Relaxed structures from a DFT study of the reaction Si2H6* + Cl* → SiH3SiH2* + HCl* on Si-terminated Mo3Si(110) precovered with 8.9 Cl per nm²

They can include metastable forms and reference structures, such as a clean host or a free molecule. Learned potentials proposed many of the starting structures, and made any amorphous part.

A slab (Cl12Mo48Si24), relaxed in rev-vdW-DF2 with the first 32 atoms held:
84
Lattice="11.9807 0 0 -3.9936 11.2955 0 0 0 25" pbc="T T F"
Si 5.99 0 6
Si 9.984 1.412 6
Si 1.997 2.824 6
Si 5.99 4.236 6
Si -1.997 5.648 6
Si 1.997 7.06 6
Si 5.99 8.472 6
Si -1.997 9.884 6
Mo 0.499 0.706 6.865
Mo 3.494 0.706 6.865
Mo -0.499 3.53 6.865
Mo 8.486 3.53 6.865
Mo 4.493 6.354 6.865
Mo 7.488 6.354 6.865
Mo 0.499 9.178 6.865
Mo 3.494 9.178 6.865
Mo 7.987 0.706 7.729
Mo 5.99 2.118 7.729
Mo 3.994 3.53 7.729
Mo 1.997 4.942 7.729
Mo 0 6.354 7.729
Mo -1.997 7.766 7.729
Mo 7.987 9.178 7.729
Mo 5.99 10.589 7.729
Mo 1.498 2.118 8.594
Mo 10.483 2.118 8.594
Mo 6.489 4.942 8.594
Mo 9.485 4.942 8.594
Mo 2.496 7.766 8.594
Mo 5.491 7.766 8.594
Mo -1.498 10.589 8.594
Mo 1.498 10.589 8.594
Si 11.977 0.005 9.439
Si 0.025 4.271 9.415
Si 7.979 7.067 9.419
Si -0.005 8.465 9.389
Si 3.987 9.909 9.41
Si 4.012 1.428 9.456
Si 7.967 2.808 9.453
Si 4.02 5.615 9.463
Mo 1.492 6.279 10.307
Mo -1.47 6.46 10.293
Mo -2.602 9.108 10.294
Mo 6.525 9.251 10.335
Mo 9.4 0.639 10.391
Mo 2.558 3.542 10.391
Mo 6.509 0.787 10.466
Mo 5.496 3.454 10.501
Mo 0.044 2.153 11.028
Mo -0.055 10.551 11.046
Mo 1.983 0.703 11.145
Mo 10.005 3.556 11.062
Mo 8.02 4.977 11.1
Mo 6.028 6.434 11.116
Mo 4.011 7.81 11.111
Mo 1.983 9.148 11.073
Mo 0.403 4.852 12.041
Mo -0.425 7.864 11.972
Mo 3.549 5.124 12.057
Mo 4.258 10.471 12.077
Mo 7.578 10.67 12.058
Mo 4.422 1.927 12.226
Mo 7.756 2.193 12.198
Mo 8.351 7.57 12.259
Si -2.085 9.699 12.646
Si 10.217 1.563 12.652
Si -1.986 5.686 12.668
Si 6.029 4.451 12.803
Si 2.005 7.071 12.763
Si 5.966 8.532 12.803
Si 1.67 10.956 12.832
Si 2.061 3.538 13.341
Cl 2.256 1.293 13.528
Cl 7.992 0.574 14.115
Cl 7.593 3.826 14.243
Cl 4.763 5.364 14.339
Cl 11.129 0.585 14.384
Cl -0.955 4.985 14.425
Cl 4.998 2.204 14.51
Cl 8.338 7.354 14.633
Cl 1.868 7.239 14.843
Cl 5.31 8.691 14.8
Cl 1.222 10.373 14.788
Cl 1.932 3.688 15.433
